Computed values

r2SCAN meta-GGA predicts that Ca2Au in Cmce (+1% uniaxial strain along [100], other dimensions held) has a ⟨dNN⟩ of 2.925 Å, a minimum distance from Ca to its nearest neighbors of 2.925 Å and a maximum distance from Ca to its first-shell neighbors of 2.967 Å. r2SCAN meta-GGA predicts that Cu2Ga2SO3 in Cm (fixed Cu2In2SO3 cell) has a ⟨dNN⟩ of 1.913 Å and an average distance from the Ga site to its first coordination shell of 2.144 Å.